compound & system & method & remark & log10 k_HPL at 100 °C (k in cm³/molecule/s) & log10 k_HPL at 200 °C (k in cm³/molecule/s) & log10 k_HPL at 300 °C (k in cm³/molecule/s) & log10 k_HPL at 400 °C (k in cm³/molecule/s) \\
\hline
the gas-phase reaction Hf(N(CH3)2)3Cp + HOSiH2OSiH2OH → Hf(OSiH2OSiH2OH)(N(CH3)2)2Cp + HN(CH3)2 & path: direct proton transfer from the second OH; second reactant: a molecular model of a pair of neighbouring silanols; surface modeled: silica & transition-state theory with Eckart tunneling on PW6B95-D3(BJ)//ωB97X-D3(BJ) & not checked against measurements; overstated, as the saddle lies below the reactants & -12.1 & -13.4 & -14.3 & -14.8 \\
ligand exchange Ni(acac)2 + SiCl₄ → Ni(acac)Cl + SiCl₃OC(CH₃)(CHC(CH₃)(O)) in the gas phase & acac: acetylacetonate & transition-state theory with Eckart tunneling on ωB97M-V//ωB97X-D3(BJ) & not checked against measurements; a ground state's spin is unsure; overstated, as the saddle lies below the reactants & -16.4 & -16.3 & -16.2 & -16.1 \\
gas-phase reaction SiHCl₂N(CH₃)₂ + HCl → SiCl₃N(CH₃)₂ + H₂ & - & transition-state theory with Eckart tunneling on PBE0-D3(BJ)//ωB97X-D3(BJ) & the same calculation in ωB97M-V missed its lab check on rates & -33.0 & -28.9 & -26.2 & -24.3 \\
the gas-phase ligand exchange PtH2(CH3)Cp + SiH4 → PtH3Cp + SiH3CH3 & - & transition-state theory with Eckart tunneling on CCSD(T)//ωB97X-D3(BJ) & not checked against measurements; part of the path wasn't followed, so the barrier may be higher; a far lower saddle may exist; its basis overbinds saddles with such heavy atoms, so the barrier is probably too low & -39.1 & -33.8 & -30.2 & -27.7 \\
ligand redistribution CrO₂Cl₂(g) + SiH₂Cl₂(g) → CrH(O)₂Cl(g) + SiHCl₃(g) & - & transition-state theory with Eckart tunneling on PW6B95-D3(BJ)//ωB97X-D3(BJ) & not checked against measurements & -28.6 & -25.7 & -23.8 & -22.5 \\
vapor-phase conversion of YCl₃ and CH₃ into YCl₂ and CH₃Cl by an abstraction mechanism & - & transition-state theory with Eckart tunneling on r2SCAN-D4//ωB97X-D3(BJ) & not checked against measurements & -33.9 & -28.6 & -25.1 & -22.7 \\
ligand redistribution Si(CH₂CH₃)(CH₃)₃(g) + Zn(C₂H₅)₂(g) → Si(CH₂CH₃)₂(CH₃)₂(g) + Zn(C₂H₅)(CH₃)(g) & - & transition-state theory with Eckart tunneling on PW6B95-D3(BJ)//ωB97X-D3(BJ) & not checked against measurements & -45.0 & -39.1 & -35.1 & -32.4 \\
gas-phase reaction SiH(CH₃)₃ + CH₃SH → SiH(CH₃)₂(SCH₃) + CH₄ & - & transition-state theory with Eckart tunneling on PW6B95-D3(BJ)//ωB97X-D3(BJ) & the same calculation in ωB97M-V missed its lab check on rates & -43.6 & -37.5 & -33.4 & -30.5 \\